Compound & Symmetry & Theory & Result \\
\hline
orthorhombic Al2 Au3 Cu1 & No. 74 & r2SCAN meta-GGA & perceptual lightness L* 86; CIE 1976 a* coordinate -1; color parameter b* 2; metric chroma C*$_{ab}$ 2 \\
tetragonal Hf3 In1 Pt12 & No. 123 & r2SCAN meta-GGA & hafnium 5d occupation number per atom 2.9; centre of gravity of the occupied Hf 5d states with respect to the Fermi energy -3.96 eV; platinum 5d occupation number per atom 9.0; centre of gravity of the occupied Pt 5d states with respect to the Fermi energy -3.59 eV; indium 5s occupation number per atom 1.2; centre of gravity of the occupied In 5s states with respect to the Fermi energy -6.31 eV \\
monoclinic Ga1 Ni4 Zn1 & No. 12 & r2SCAN meta-GGA & ε$_{2}$^inter(3 eV) 8.8; ε$_{2}$^inter(5 eV) 9.3 \\
rhombohedral Ca2 Ni3 Pt1 & No. 166 & r2SCAN meta-GGA & atomisation energy per atom including spin-orbit effects 4.24 eV atom⁻¹ \\